Formula  Space group  Functional  Calculated band gap [eV]
Cd$_5$PbS$_6$  R3  PBE0  2.49